First-principles data

| Compound | Functional | Remark | log10(k_1/s⁻¹), forward step, T = 200 °C | log10(k_1/s⁻¹), forward step, T = 300 °C | log10(k_1/s⁻¹), forward step, T = 400 °C |
|---|---|---|---|---|---|
| decomposition of surface-bound SiIOCH3 to surface-bound CH3O and SiI on silicon-terminated TaSi2(10-12) | harmonic transition-state theory on RPBE//rev-vdW-DF2 | a pose with a barely broken bond is lower | 13.0 | 13.1 | 13.0 |